Calculated properties

P2Se5 (P2_1/c, no. 14) was studied in SCAN, where its formation enthalpy equals -0.03 eV/atom.